{"compound": "CuPt5S8", "space_group": "F-43m", "system": "(100) surface", "method": "r²SCAN", "surface energy [J/m2]": 0.7}
{"compound": "Ti2N", "space_group": "P-31m", "system": "(11-21) surface", "method": "r²SCAN", "surface energy [J/m2]": 2.0}
{"compound": "nickel vanadium telluride NiVTe2", "space_group": "Pmna", "system": "(010) surface", "method": "r²SCAN", "surface energy [J/m2]": 0.0}
{"compound": "Ca7Ge3N2", "space_group": "Cmmm", "system": "(110) surface", "method": "r²SCAN", "surface energy [J/m2]": 0.7}
{"compound": "Mn5Mg4Te3O18", "space_group": "P-1", "system": "(001) surface", "method": "r2SCAN+U", "surface energy [J/m2]": 1.0}
{"compound": "Y2Al3Si4", "space_group": "Cmce", "system": "(011) surface", "method": "r²SCAN", "surface energy [J/m2]": 0.9}
{"compound": "palladium boride Pd4B", "space_group": "C2/c", "system": "(24-1) surface", "method": "RPBE", "surface energy [J/m2]": 1.1}
{"compound": "Bi7RhBr8", "space_group": "P21/c", "system": "(110) surface", "method": "r2SCAN+rVV10", "surface energy [J/m2]": 0.2}
{"compound": "Laves phase Bi2Cs", "space_group": "Fd-3m", "system": "(110) surface", "method": "r2SCAN+rVV10", "surface energy [J/m2]": 0.4}
{"compound": "Fe8Al", "space_group": "I4/mmm", "system": "(101) surface", "method": "r²SCAN", "surface energy [J/m2]": 2.3}
{"compound": "Mn-Fe-Co compound MnFeCo2", "space_group": "P4/mmm", "system": "(310) surface", "method": "r²SCAN", "surface energy [J/m2]": 2.7}
{"compound": "PbZrO3", "space_group": "I4/m", "system": "(100) surface", "method": "r²SCAN", "surface energy [J/m2]": 0.4}
{"compound": "titanium platinum antimonide Ti6PtSb", "space_group": "Pm-3", "system": "(100) surface", "method": "r²SCAN", "surface energy [J/m2]": 1.8}
{"compound": "Zr6Si2O15", "space_group": "Cm", "system": "(001) surface", "method": "r²SCAN", "surface energy [J/m2]": 1.2}
{"compound": "magnesiochromite (Cr2MgO4)", "system": "(311) surface", "method": "r2SCAN+U", "surface energy [J/m2]": 2.1}
{"compound": "Tl24PbZn7Cl40", "space_group": "I-4m2", "system": "(100) surface", "method": "r²SCAN", "remark": "perhaps lowered by a distortion", "surface energy [J/m2]": 0.2}
{"compound": "platinum selenide PtSe", "space_group": "P42/m", "system": "(121) surface", "method": "r2SCAN+rVV10", "surface energy [J/m2]": 1.1}
{"compound": "lithium strontium phosphide LiSrP", "space_group": "P63/mmc", "system": "(11-20) surface", "method": "r²SCAN", "surface energy [J/m2]": 0.8}
{"compound": "iridium silicide Ir2Si", "space_group": "Pnma", "system": "(010) surface", "method": "LDA", "surface energy [J/m2]": 2.7}
{"compound": "LiTi7Al24", "space_group": "P4/mmm", "system": "(111) surface", "method": "r²SCAN", "surface energy [J/m2]": 1.5}
{"compound": "LaSiO", "space_group": "P4/nmm", "system": "(101) surface", "method": "r²SCAN", "remark": "perhaps lowered by a distortion", "surface energy [J/m2]": 0.2}
{"compound": "Ca6GeO8", "space_group": "Fm-3m", "system": "(100) surface", "method": "r²SCAN", "surface energy [J/m2]": 0.7}
{"compound": "Ti-Hg-Bi compound Ti6HgBi", "space_group": "Pm-3", "system": "(110) surface", "method": "r²SCAN", "surface energy [J/m2]": 1.7}
{"compound": "Nb-W compound Nb4W5", "space_group": "I4/mmm", "system": "(110) surface", "method": "r²SCAN", "surface energy [J/m2]": 2.7}